W2MoMn3B4 (space group Amm2, orthorhombic); r2SCAN; lowest E_f (antisite pair) -0.02 eV
Ca3AlN3 (space group P21/c, monoclinic); r2SCAN+rVV10; enthalpy of formation -1.26 eV/atom
Sc2SnO (space group P63/mmc); r2SCAN+rVV10; volume 16.5 Å^3/atom
BaV6O11 (space group Cmcm, orthorhombic); r2SCAN+U; largest site-resolved magnetic moment 1.45 μB; volume magnetization μ0M 0.59 T; energy gain of the FM state over the most stable alternative spin configuration 4 meV per magnetic atom
cubic double perovskite Ba2CaOsO6; r2SCAN; largest site-resolved magnetic moment 0.90 μB; volume magnetization μ0M 0.16 T; absolute value of the spin polarization at EF 100 %; energy gain of the FM state over the most stable alternative spin configuration 5 meV per magnetic atom
Ca3Pt2Bi3 (space group Cmcm, orthorhombic); r2SCAN; modulus of elasticity in shear 26 GPa; tensile modulus 69 GPa
Tb5BS4 (space group I4/m, tetragonal); r2SCAN+rVV10; volume 20.9 Å^3/atom
α-Mg2GeO4; DD-RSH-CAM with spin-orbit coupling; theoretical excess of the smallest direct bandgap over the fundamental bandgap at the DD-RSH-CAM level 0.00 eV